PBEsol gives the point defect C_As (site 2 of 2) in In7P2As2Sb3 in Cm, #8 (1/6 substitution) a calculated gap between the highest occupied and lowest unoccupied levels of 0.000 eV.
TASK predicts that a (001) film of BaMgS2 (about 9 Å thick (on the ordered crystal's own axes), with Pb for the outermost Ba) has a calculated direct gap Eg,dir of 2.855 eV.